Calculated properties

compound, symmetry, case, theory, vacuum work function [eV]
tetragonal Ta2NbW5, I4/mmm, "(100) facet, 6.8 Å thin film", r2SCAN, 4.80